Simulation summary

| formula | space group | functional | weighted hole mobility, the mobility times the density-of-states mass to the power 3/2 [cm²/(V s)] | hole mobility in the basal plane [cm²/(V s)] |
|---|---|---|---|---|
| 2H-MoSe2 | P63/mmc | PBEsol, with HSE06's band energies | 130 | 180 |